Simulation summary

At the detailed balance with unit sticking on rev-vdW-DF2 level, CF$_4$/Rh(100) (remark: this method missed its lab check on binding energies) shows a log10 of the desorption rate constant in s⁻¹ (200 °C) of 13.4, a log10 of the desorption rate constant in s⁻¹ (300 °C) of 13.5 and a log10 of the desorption rate constant in s⁻¹ (400 °C) of 13.5.
According to detailed balance with unit sticking on optB88-vdW//rev-vdW-DF2, AlH$_2$I on the Al/Cu-terminated η2-CuAl(001) surface, with a the longest and b the shortest cell axis (remark: the same calculation in rev-vdW-DF2 missed its lab check on binding energies) has a log10 of the desorption rate constant in s⁻¹ (200 °C) of -5.6, a log10 of the desorption rate constant in s⁻¹ (300 °C) of -1.6 and a log10 of the desorption rate constant in s⁻¹ (400 °C) of 1.1.